Calculated properties

Compound	Space group	System	Theory	Remark	Result
hydroxylated hexagonal La2O3(0001), with 10.0 OH per nm²	-	Hf atom (in C7H11HfN; bonded to N and 5 C, and to 2 O of the surface) of the adsorbed product of the step O-H* + O-Hf(C5H5)(NMe2)2* → (O)2Hf(C5H5)(NMe2)* + HNMe2 (earlier: HfCp(NMe2)3 binds at O-H and loses NMe2 as HNMe2), coverage 0.83 per nm²	r²SCAN ΔSCF on r²SCAN+rVV10 geometries	its lab check passed, but had no case like this; one of several forms of this termination; the surface is metastable, as it has a lower form; its calibration, in a metal, may not carry over; the product may have lower forms; a little less sure, as it converged slowly; less sure for a transition metal in a compound	Hf 4f7/2 binding energy (referenced to the vacuum level of the adsorbate-free surface, calibrated to one measured line) 19.24 eV
CdTe	-	Ta_Cd defect, net spin moment: 0 μB for charge +3, 1 μB for charge +2	HISS	such barriers missed their lab check, and real ones can be far lower	classical electron capture barrier at charge +3 from the configuration coordinate diagram 1.23 eV; Marcus barrier height for electron trapping at the defect with charge +3 1.34 eV; classical hole trapping barrier from configuration-coordinate potential energy curves, defect charge +2 before capture 0.02 eV; Marcus activation energy for hole capture by the defect in charge state +2 0.02 eV
Re at an Ta site in a-Ta75Si25	-	average over sites	r2SCAN	not checked against measurements; a learned potential made the glass	ΔE_sub, reference: bulk Re, bulk Ta -0.46 eV
α-cristobalite SiO2(101) with 4.9 single silanols per nm²	-	band of the antisymmetric Si-C stretch of CH3 bonded to Si (mixed with the rock of CH3 bonded to Si; one mode per cell) at the reacting site before the step O-SiMe3* + InMe3 → O-InMe2* + SiMe4 (earlier: SiMe3(NMe2) binds at O-H and loses NMe2 as HNMe2), 1.6 nm² cell	rev-vdW-DF2	-	d_avg of the bonds involved in the stretching mode 1.871 Å
aqueous wet-etch step in which two HF together break the Si-N bond of the SiCN model Si(CH3)(NH2)2-NHSiH3	-	microsolvated by 3 additional H2O, c(preassociated etchant) = 1 mol/L, associative path	PBE0-D3(BJ)/SMD//B3LYP-D4	this method missed its lab check; probably overstates the barrier, as another protonated group would leave first; ωB97M-V's Si-N barriers are far below those from measured etch rates	Gibbs energy of activation at 25 °C taken as the largest increase from the reactants or any preceding minimum 42.3 kJ/mol; lg(k/s⁻¹) per bond from Eyring theory at 25 °C and c(preassociated etchant) = 1 mol/L 5.4
O monovacancy close to the am-SiO2/beta-Ga2O3(010) heterointerface	-	0.9 Å into the β-Ga2O3 from interface 1, at a site bonded to 3 Ga, Fermi level at the VBM of β-Ga2O3, against O2 molecules	HISS	one site in one model; not checked against measurements	defect formation energy in charge state +2 -2.42 eV; defect formation energy in charge state +1 1.39 eV; defect formation energy in charge state 0 4.73 eV
monoclinic HfO2	P21/c	W on Hf's site next to a vacancy of O, charge +2, spin 1, on the O site with 3 Hf at a mean 2.08 Å, about C1 symmetry, nucleus: O with 1 W at 2.02 Å and 3 Hf at 2.17 to 2.39 Å, 2.02 Å from the atom with the most spin	HSE06	-	isotropic hyperfine parameter a for ¹⁷O -1.16 MHz; anisotropic ¹⁷O hyperfine coupling constant b (A∥ = a + 2b) -3.67 MHz; CQ(¹⁷O) -2.30 MHz; η_EFG 0.58; atomic spin population (Voronoi partitioning) 0.091 electrons; p-projected spin magnetization within the atom's PAW sphere 0.024 electrons
shorted Al0.86B0.14N thin-film capacitor (wurtzite structure, (0001) orientation) with WN(0001) electrodes terminated by tungsten	-	N = 8 cation planes, zigzag-chain ordering of the minority cation, WN (NiAs type) strained to the film, monodomain	PBEsol on r²SCAN+rVV10 geometries	the same calculation in HSE06 missed its lab check; the electrode is strained by up to 5.5%; an interface reacted	electron barrier Φe at the interface with negative bound polarization charge 1.84 eV; Schottky barrier for electrons ΦBn (P toward the contact) 2.12 eV; hole SBH at the interface on the tail side of the polarization vector 2.59 eV; hole injection barrier at the electrode to which the polarization points 2.31 eV
Si(110), with one H on each top Si atom	-	etch step (*Si)(*SiH)2Si• + Br2(g) → (*Si)(*SiH)2SiBr + Br(g) (the dangling bond taking Br from Br2), 1.25 nm² cell	HSE06-D3(BJ)//r²SCAN+rVV10 with a CCSD(T) cluster correction	not checked against measurements; without the halogen atom's spin-orbit coupling	overall reaction energy (isolated reactants to isolated products) -1.63 eV; reaction energy from separated reactants to adsorbed products -1.90 eV
a-InGaZnO4 with OH (reconstructed), OH → F at 3.4 nm⁻²	-	recoil ejection of InF from the surface, centre-of-mass kick of 8.959 eV on InF along the outward normal, anchored by 4 In-O and 1 In-F bonds, In 1.99 Å under the highest atom, 1.16 nm² cell, 0 K, one trajectory, fragment defined as the kicked atoms plus attached ligands, excluding any that came off	r²SCAN molecular dynamics	may be off, as the trajectory didn't conserve energy well; a learned potential made the glass	fragment magnetic moment from atomic-sphere integration, t = 14.8 fs 0.00 μB; fragment magnetic moment from atomic-sphere integration, t = 31.3 fs 0.00 μB; fragment magnetic moment from atomic-sphere integration, t = 47.8 fs 0.00 μB; fragment magnetic moment from atomic-sphere integration, t = 70.3 fs 0.00 μB; fragment magnetic moment from atomic-sphere integration, t = 95.8 fs 0.00 μB; fragment magnetic moment from atomic-sphere integration, t = 133.3 fs 0.00 μB
Mn segregant at the Ta-terminated Ir(111)/WC-type TaN(0001) coincidence interface	-	1.02 nm² of interface per solute atom, surface cell ratio 16:13, relative rotation 13.9°, residual TaN strain 2.7% / 2.7%	r2SCAN	not checked against measurements; an idealized interface, with no sites tried inside the TaN	solute segregation energy to the lowest-energy site from a substitutional site in bulk Ir (negative if bound) -0.07 eV
HfI4 + Si2Cl6 → Hf(SiCl3)I3 + SiCl3I (silylation, gas phase)	-	-	ωB97X-D3(BJ)	an atom bridges the metal and another atom in the product	ΔrS(298 K, 1 bar) 27.5 J/(mol K); zero-point energy correction to the reaction enthalpy -1.3 kJ/mol
Zr4Al3	P6/mmm, #191	randomly distributed Al vacancies, 6.2 defects per 100 lattice sites, i.e. 14% of the Al sublattice	PBEsol	-	typical spacing from one aluminum atom to the closest other aluminum atom 2.67 Å; typical distance d(Al–Zr) to the closest Zr atom 2.99 Å; typical spacing from one zirconium atom to the closest other zirconium atom 2.78 Å
amorphous indium-zinc oxide (1:2 In:Zn)	-	In atom (bonded to 5 O at 2.07 to 2.28 Å) (the higher in coupling of 2 such), pristine structure from quench run 6	HSE06 on r²SCAN geometries	such values missed their lab check, which had only other elements; a learned potential made the glass; the sign means little, as η is near 1	¹¹⁵In quadrupolar coupling constant C_Q 297 MHz
Cl_O defect in a-In-Ga-O (In/Ga = 3/1)	-	in place of an O atom that had three In nearest neighbors at 2.06, 2.07 and 2.10 Å	r2SCAN	a learned potential made the glass; not checked against measurements; one site in one model	Fermi level, counted upwards from the conduction band minimum, at which the ion takes two electrons and parts into a neutral O vacancy and a distant ion (charge +1) 1.17 eV
O-site Cl dopant in amorphous InGaZnO (In/Ga/Zn = 2/3/1)	-	-	HSE06 (relaxed in HSE06)	a learned potential made the glass; not checked against measurements; the sites that gave a value needn't be typical	standard deviation over sites of the Fermi level, counted upwards from the conduction band minimum, at which the ion takes two electrons and parts into a neutral O vacancy and a distant ion (charge +1) 0.44 eV
adsorbate-free Ru(0001)	-	band of the antisymmetric Ru-N stretch of NH2 bonded to two Ru (2 modes per cell) at the reacting site after the step N2H4 → NH2* + NH2* (N2H4 dissociates at its N-N bond), in-plane cell area of 1.0 nm²	PBEsol	the product may have lower forms	d_avg of the bonds involved in the stretching mode 2.094 Å
the reaction Ti(CH3)Cl3* + SiI3* → Ti(CH3)Cl2* + SiClI3* on Si-terminated C49-TiSi2(021) (axes a < c < b)	-	-	harmonic transition-state theory on optB88-vdW//rev-vdW-DF2	the same calculation in rev-vdW-DF2 missed its lab check on barriers; an adsorbed state has a lower form, perhaps behind a barrier; the surface itself rearranges; an adsorbate has partly split; DFT didn't follow the whole path	log10 of the site-normalized forward rate constant in s⁻¹ at unit coverages, 200 °C 7.1; log10 of the site-normalized forward rate constant in s⁻¹ at unit coverages, 300 °C 8.0; log10 of the site-normalized forward rate constant in s⁻¹ at unit coverages, 400 °C 8.7
elementary step BCl3* + * → BCl2* + Cl* on Rh(100)	-	-	optB88-vdW//rev-vdW-DF2	the same calculation in rev-vdW-DF2 missed its lab check; the top lies below the separated reactants or products	transition-state energy relative to the adsorbed reactant -0.01 eV; ETS relative to the gas-phase reactant -1.57 eV
GaN	-	Mg_Ga-Be_Ga, net spin moment: 1 μB for charge -1, 0 μB for charge -2	HISS	the pair isn't bound at some charges; such barriers missed their lab check, and real ones can be far lower	classical electron capture barrier at charge -1 from the configuration coordinate diagram 0.94 eV; Marcus barrier height for electron trapping at the defect with charge -1 1.13 eV; Marcus activation energy for hole capture by the defect in charge state -2 0.07 eV
Al4Sb3As	P-43m	Na on Al's site, an ordered alloy	HSE06	spin-orbit coupling matters here, and is left out	(2−/1−) thermodynamic transition level above the valence band edge 0.66 eV; (2−/1−) thermodynamic transition level below the conduction band edge 0.77 eV
Si dangling bond (three O back bonds) near the SiO2/Si(001) interface (model 3)	-	3.6 Å into the amorphous SiO2 from interface 2, total charge 0, reaction: Si• + H2O → Si-OH + H	HSE06	one path at one site in one model; the bonds that change differ from those named; not checked against measurements	saddle-point energy relative to the neutral dangling bond and H2O at infinite separation 0.30 eV
adsorbate-free W(110)	-	band of the C-O stretch of O bonded to C and two W (the higher in wavenumber of 2 such; one mode per cell) at the reacting site after the step Mo(CO)6 → Mo(CO)5* + CO*, in-plane cell area of 1.1 nm²	PBEsol	such values missed their lab check in r2SCAN+rVV10; the product may have lower forms	harmonic normal-mode frequency 1368 1/cm
adsorption of RuO4 on fluorinated anatase TiO2(101) bearing 5.2 terminal and 5.2 bridging F per nm²	-	molecular adsorbate, areal density 0.86 nm⁻²	r²SCAN+rVV10	not checked against measurements	adsorption energy (negative if bound) -0.35 eV